DFT results

When an isolated slab with 3 metal-atom layers built from bulk antipolar Pbca Hf0.5Zr0.5O2 in the (210) orientation (hkl relative to a 10.0 Å × 5.2 Å × 5.1 Å cell, alternating Hf and Zr cation planes, unpassivated) is calculated with r²SCAN+rVV10 (remark: not checked against measurements; it may have no barrier to the lower form; only metastable), the surface stress along the 5.06 Å cell edge (tensile positive) is -1.79 N/m, the transverse surface stress (90° to the 5.06 Å cell axis, tensile > 0) is 3.73 N/m and the magnitude of the shear component of the surface stress along the 5.06 Å axis is 0.00 N/m.

We ran r²SCAN+rVV10 on a free-standing ZrO2 slab (parent phase: polar orthorhombic Pca21, orientation: (001), cation layers: 8) (c-axis polarization, per 27 Å² cell: 1 extra F⁻ on the positive side, 1 F in place of O on the negative side) (remark: not checked against measurements) and found that its surface stress along the 5.06 Å cell edge (tensile positive) is 2.04 N/m, its transverse surface stress (90° to the 5.06 Å cell axis, tensile > 0) is -0.33 N/m and its magnitude of the shear component of the surface stress along the 5.06 Å axis is 2.33 N/m.